Simulation summary

Sb(0001)/SrO-terminated SrTiO3(001) stack / r²SCAN+rVV10 (remark: this method failed a lab check: a work of adhesion's change between two substrates) / interfacial work of separation: 0.36 J/m2 / work of adhesion (limited to the metal's work of cohesion): 0.36 J/m2
I-4 ZnGa2Se4(100) on F-43m AlAs(100) / r²SCAN+rVV10 / interfacial work of separation: 1.15 J/m2 / shortest distance across the interface: 2.34 Å / interfacial dipole energy: -0.20 eV
LiPb(01-12)/Co2FeAl(110) junction / r²SCAN+rVV10 / interfacial work of separation: 1.85 J/m2 / shortest distance across the interface: 2.53 Å / interfacial contact potential: -1.07 eV
Hg3S2Cl2(100)/ScNiBi(100) junction / r²SCAN+rVV10 / interfacial work of separation: 1.77 J/m2 / shortest distance across the interface: 2.32 Å / interfacial dipole energy: 0.98 eV
CuAu(101) on MoO3(100) (molybdite structure) / r²SCAN+rVV10 (remark: this method failed a lab check: a work of adhesion's change between two substrates) / interfacial work of separation: 0.60 J/m2 / work of adhesion (limited to the metal's work of cohesion): 0.60 J/m2 / wetting angle: 125 degrees
Cmcm LaRh(010) on R-3m Bi4Te3(10-11) / r²SCAN+rVV10 (remark: this method failed a lab check: work of separation) / interfacial work of separation: 1.66 J/m2
TiN(001)/B-terminated TiB2(0001) stack / r²SCAN+rVV10 / interfacial work of separation: 3.14 J/m2 / work of adhesion (limited to the metal's work of cohesion): 3.14 J/m2 / wetting angle: 40 degrees / interfacial spacing d: 2.29 Å
TbNiSb(110)/AgCd2GaS4(100) junction / r²SCAN+rVV10 / interfacial work of separation: 1.49 J/m2 / shortest distance across the interface: 2.25 Å / interfacial dipole energy: -1.06 eV
LaOCl(001)/VFeSb(100) junction / r²SCAN+rVV10 / interfacial work of separation: 1.07 J/m2 / shortest distance across the interface: 2.40 Å / interfacial dipole energy: -0.21 eV
Rh(111)/CoSi(110) stack / r²SCAN+rVV10 (remark: this method failed its lab check) / interfacial work of separation: 4.26 J/m2 / work of adhesion (limited to the metal's work of cohesion): 4.26 J/m2 / wetting angle: 54 degrees
Mo2N(101)/TaSb2(001) junction / r²SCAN+rVV10 / interfacial work of separation: 3.90 J/m2 / shortest distance across the interface: 2.47 Å / interfacial contact potential: -0.02 eV
Pnma Ca3SiO(110) on I41/amd HfSiO4(100) / r²SCAN+rVV10 / interfacial work of separation: 1.23 J/m2 / shortest distance across the interface: 2.32 Å / interfacial dipole energy: -1.02 eV